Computed values

PBE+D3(BJ) run on Ti₂AsPCl₂ (#6), 2D sheet, 2 ML finished: cleaving energy = 0.44 J m-2
vdW-DF run on tungsten(IV) sulfide (WS₂) (#194), 2D sheet, 2 ML finished: cleaving energy = 0.32 J m-2
DFT-LDA run on 2H-SnS2 (P-3m1), sheet, 2 layers finished: cleaving energy = 0.17 J m-2
rVV10 run on Sc2Se2Te (R-3m), sheet, 3 layers finished: cleaving energy = 0.33 J m-2
PBE+D3(BJ) run on Janus SnSSe (P3m1), sheet, 1 layer finished: cleaving energy = 0.34 J m-2
PBE+D3(BJ) run on InAlS₃ (#8), 2D sheet, 2 ML finished: cleaving energy = 0.31 J m-2
SevenNet-l3i5+D3(BJ) (machine-learned potential) run on monoclinic gallium monotelluride, 2D sheet, 2 ML finished: cleaving energy = 0.33 J m-2
PET-OMat-S+D3(BJ) (machine-learned potential) run on tin(II) oxide (SnO) (#31), 2D sheet, 3 ML finished: cleaving energy = 0.42 J m-2
PET-OMat-S+D3(BJ) (machine-learned potential) run on HfSSe (Cm), sheet, 1 layer finished: cleaving energy = 0.40 J m-2
vdW-DF run on SnPtSe₄ (#12), 2D sheet, 2 ML finished: cleaving energy = 0.24 J m-2
PBE+D3(BJ) run on BiSb₃Se₂Te₄ (#8), 2D sheet, 2 ML finished: cleaving energy = 0.43 J m-2
DFT-LDA run on carbon (C) (#166), 2D sheet, 1-layer slab (remark: doubtful: the k-mesh, or the interpolation on it, may be too coarse) finished: cleaving energy = 0.26 J m-2
SevenNet-0+D3(BJ) (machine-learned potential) run on LaBiO₂I₂ (#99), 2D sheet, 2 ML finished: cleaving energy = 0.33 J m-2
PBE+D3(BJ) run on gamma-gallium monoselenide (#160), 2D sheet, 3 ML finished: cleaving energy = 0.31 J m-2
PBE+D3(BJ) run on ordered PtSe₀.₂₅S₁.₇₅ (#156), 2D sheet, 2 ML finished: cleaving energy = 0.62 J m-2
rev-vdW-DF2 run on 1T-platinum(IV) selenide (#164), 2D sheet, 2 ML finished: cleaving energy = 0.41 J m-2
r2SCAN+D3(BJ) run on HfZrSn2S8 (Pm), sheet, 1 layer finished: cleaving energy = 0.30 J m-2
PBE+D3(BJ) run on SbP₂ (#11), 2D sheet, 1-layer slab finished: cleaving energy = 0.93 J m-2
PBE+D3(BJ) run on ordered W₀.₅Mo₀.₅Se₂ (#51), 2D sheet, 2 ML finished: cleaving energy = 0.59 J m-2
PBE+D3(BJ) run on YTaSe6 (Pm), sheet, 2 layers (remark: doubtful) finished: cleaving energy = 0.45 J m-2
PBE+D3(BJ) run on 2H-niobium(IV) sulfide, 2D sheet, 1-layer slab finished: cleaving energy = 0.52 J m-2
PBE+D3(BJ) run on indium(II) telluride (InTe) (#160), 2D sheet, 2 ML finished: cleaving energy = 0.31 J m-2
PBE+D3(BJ) run on antimony tritelluride (Sb₂Te₃) (#166), 2D sheet, 2 ML finished: cleaving energy = 0.48 J m-2
PBE+D3(BJ) run on NbWSe₃S (#8), 2D sheet, 2 ML finished: cleaving energy = 0.64 J m-2
PET-MAD-S 1.6+D3(BJ) (machine-learned potential) run on 6R-lead diiodide (#166), 2D sheet, 4 ML finished: cleaving energy = 0.19 J m-2
DFT-LDA run on PbZnO₂ (#99), 2D sheet, 4 ML finished: cleaving energy = 0.80 J m-2
MACE-MPA-0+D3(BJ) (machine-learned potential) run on SnZnSe2 (R3m), sheet, 1 layer finished: cleaving energy = 0.40 J m-2
CHGNet 0.3.0+D3(BJ) (machine-learned potential) run on WSeTe (P63mc), sheet, 3 layers finished: cleaving energy = 0.64 J m-2
MACE-MPA-0+D3(BJ) (machine-learned potential) run on β-indium(II) selenide, 2D sheet, 1-layer slab finished: cleaving energy = 0.29 J m-2
PBE+D3(BJ) run on ZrSSe (#156), 2D sheet, 5 ML finished: cleaving energy = 0.46 J m-2
PBE+D3(BJ) run on YBiI₆ (#146), 2D sheet, 2 ML finished: cleaving energy = 0.21 J m-2
MACE-MPA-0+D3(BJ) (machine-learned potential) run on BiSbSe2Te (R3m), sheet, 3 layers finished: cleaving energy = 0.40 J m-2